{"formula": "cubic YLiTl2I6", "sg": "Fm-3m, #225", "xc": "N12", "remark": "doubtful", "conduction-band effective mass [mₑ]": 0.42}
{"formula": "monoclinic Al2AgS3I", "sg": "Cm, #8", "xc": "r²SCAN", "conduction-band effective mass [mₑ]": 0.27}
{"formula": "tetragonal MgBa2O2I2", "sg": "I4/mmm, #139", "xc": "LAK", "conduction-band effective mass [mₑ]": 1.16}
{"formula": "CdZn3SiO6", "sg": "R3m", "xc": "HSE", "conduction-band effective mass [mₑ]": 0.28}
{"formula": "rhombohedral SrB2SiO6", "sg": "R-3, #148", "xc": "TASK", "conduction-band effective mass [mₑ]": 2.00}
{"formula": "triclinic CdLi2GeSe2S2", "sg": "P1, #1", "xc": "PBEsol+U", "conduction-band effective mass [mₑ]": 0.29}
{"formula": "tetragonal BiKF4", "sg": "P4/mmm, #123", "xc": "r²SCAN", "conduction-band effective mass [mₑ]": 0.54}
{"formula": "tetragonal ZnCu2Cl4", "sg": "P-42m, #111", "xc": "GFN1-xTB (tight binding)", "conduction-band effective mass [mₑ]": 0.63}
{"formula": "monoclinic BaThRbCsS4", "sg": "P2/m, #10", "xc": "GGA-PBEsol", "conduction-band effective mass [mₑ]": 0.64}
{"formula": "LiAu2SbS4", "sg": "I-4", "xc": "SOGGA11", "conduction-band effective mass [mₑ]": 0.20}
{"formula": "Li2HF", "sg": "C2/m", "xc": "DFT-LDA", "conduction-band effective mass [mₑ]": 0.71}
{"formula": "GaAl2BN4", "sg": "Pm", "xc": "GGA-PBEsol", "conduction-band effective mass [mₑ]": 0.41}
{"formula": "tetragonal Sr4Sb2O", "sg": "I4mm, #107", "xc": "GGA-PBEsol", "conduction-band effective mass [mₑ]": 0.20}
{"formula": "monoclinic SnSr2SiO6", "sg": "P21, #4", "xc": "r²SCAN", "conduction-band effective mass [mₑ]": 0.47}
{"formula": "cubic SnNi2O4", "sg": "Fd-3m, #227", "xc": "r²SCAN", "remark": "not the ground state", "conduction-band effective mass [mₑ]": 0.33}
{"formula": "monoclinic Lu4N2Te2Se", "sg": "C2/m, #12", "xc": "r²SCAN+D3(BJ)", "conduction-band effective mass [mₑ]": 0.49}
{"formula": "Hf2TiSeS5", "sg": "Cm", "xc": "rev-vdW-DF2", "remark": "doubtful", "conduction-band effective mass [mₑ]": 0.72}
{"formula": "tetragonal Zn2CdMgTe4", "sg": "I-4, #82", "xc": "DFT-LDA", "conduction-band effective mass [mₑ]": 0.09}
{"formula": "trigonal TlCaSbBr6", "sg": "P312, #149", "xc": "r²SCAN", "remark": "doubtful", "conduction-band effective mass [mₑ]": 1.12}
{"formula": "K2TlInBr4", "sg": "P2/m", "xc": "GGA-PBEsol", "conduction-band effective mass [mₑ]": 0.41}
{"formula": "tetragonal ordered Sc0.2Al0.8N", "sg": "I-4m2, #119", "xc": "r²SCAN+rVV10", "conduction-band effective mass [mₑ]": 0.50}
{"formula": "trigonal Al3As2Sb", "sg": "P3m1, #156", "xc": "TASK", "conduction-band effective mass [mₑ]": 0.32}
{"formula": "orthorhombic Ag2Sc2Ba2S4TeSe", "sg": "Amm2, #38", "xc": "GGA-PBEsol", "conduction-band effective mass [mₑ]": 0.93}
{"formula": "monoclinic RhBa4AsCl2", "sg": "P2/m, #10", "xc": "r²SCAN", "conduction-band effective mass [mₑ]": 0.53}